TiV3 in Fm-3m, neutral V vacancy (next to 4 Ti and 4 V), 32-atom cell by r2SCAN => density of states within about 0.4 eV of the Fermi energy 1.498 states/eV per atom
Hf₃La₄ in I4/mmm by r²SCAN+SOC => density of states within about 0.4 eV of the Fermi energy 1.275 states/eV per atom